1. AuCuIn2Sn6 intermetallic [C2]: PET-OMat-S (machine-learned potential) shear modulus (Hill average) 13.29 GPa, Young's modulus (Hill average) 36.48 GPa, Poisson's ratio (Hill average) 0.372, longitudinal speed of sound in a polycrystal 2.877 km/s, transverse speed of sound in a polycrystal 1.298 km/s, elastic Debye temperature 148.4 K
2. WMoO6 (tungsten molybdenum oxide) [P6/mmm]: PET-OMat-S (machine-learned potential) shear modulus (Hill average) 105.8 GPa, Young's modulus (Hill average) 260.6 GPa, elastic constant C11 345.6 GPa, elastic constant C12 80.43 GPa, elastic constant C13 26.52 GPa, elastic constant C33 502.4 GPa
3. silver monochloride (AgCl) [P6_3mc]: PET-OMat-S (machine-learned potential) shear modulus (Hill average) 4.95 GPa, Young's modulus (Hill average) 14.06 GPa, elastic constant C11 37.26 GPa, elastic constant C12 27.23 GPa, elastic constant C13 24.67 GPa, elastic constant C33 36.38 GPa; vs experiment: AgCl (Fm-3m): Young's modulus 20 GPa; AgCl (rocksalt, Fm-3m): shear modulus 8.1 GPa
4. zincblende cadmium(II) telluride: PBEsol shear modulus (Hill average) 14.09 GPa, Young's modulus (Hill average) 38.00 GPa, Poisson's ratio (Hill average) 0.348, longitudinal speed of sound in a polycrystal 3.224 km/s, transverse speed of sound in a polycrystal 1.557 km/s, elastic Debye temperature 160.4 K; vs experiment: shear modulus 14.2 GPa, Young's modulus 36.5 GPa, Poisson's ratio 0.4, longitudinal speed of sound 3.08 km/s, transverse speed of sound 1.7 km/s (zincblende, 300 K), Debye temperature 158 K (sphalerite, best fit to thermal property data)